Calculated properties

When orthorhombic Zn₂Cd₂MgSe₅ in Imm2, no. 44 is calculated with r2SCAN, the formation energy from the elements is -0.9 eV atom⁻¹.